Ba5Ac2Nb16O40 [No. 10] / r²SCAN / atomic volume 13.7 Å3/atom
Ni5SiB2 [No. 140] / r²SCAN / atomic volume 9.3 Å3/atom